First-principles data

* ordered Hf0.5Zr0.5O2 (Pc, #7), Ti_Hf-Ga_Hf complex, ordered alloy, lowest-energy configuration for each charge state: HSE (remark: the pair may not be bound; not checked against measurements) defect relaxation volume in charge state -2 at EF = E_VBM 0.5 Å3, relaxation volume (charge state -2, electron reservoir at the CBM) -3.0 Å3
* non-crystalline In-Zn oxide of metal composition In:Zn = 1:5, O atom (bonded to 4 Zn at 1.91 to 2.14 Å), quenched sample no. 5, free of defects: HSE06 on r2SCAN geometries (remark: such values missed their lab check; a learned potential made the glass) ¹⁷O QCC (C_Q) 2.98 MHz